compound & symmetry & case & theory & remark & largest spin moment on one atom [μB] \\
\hline
RbMnBr3 (rubidium manganese bromide) & #194 & (10-10)-oriented surface, d_slab = 19.8 Å & PBE & - & 4.306 \\
Cd2MnS3 & #156 & - & PBEsol+U & not the ground state & 4.550 \\
Li2VAlO4 & #59 & - & r2SCAN+D3(BJ)-ATM & - & 1.448 \\
MoCoSi & F-43m & (110) surface, 7.8 Å film & RPBE & - & 0.002 \\